DFT results

Compound & Case & Functional & Remark & +1/0 trap level above the valence band edge of amorphous La₂O₃ [eV] & Thermodynamic transition level (+1/0), energy below the conduction band minimum of amorphous La₂O₃ [eV] & +1/0 trap level above the valence band edge of amorphous SiO₂ [eV] & Thermodynamic transition level (+1/0), energy below the conduction band minimum of amorphous SiO₂ [eV] \\
\hline
interstitial-type H defect near the boundary of non-crystalline La₂O₃ on non-crystalline SiO₂ & 2.4 Å into the amorphous SiO2 from interface 1, bonded to 1 O at charge +1, bonded to 1 Si at charge -1 & HSE06 hybrid DFT & one site in one model; a metastable level; this method missed its lab check & 3.74 & 0.99 & 5.77 & 1.71 \\